DFT results

Within HSE06@PBE, In2SeS in R3m (+0.75% uniaxial strain along [0001]) is found to have a theoretical min. direct gap of 1.170 eV.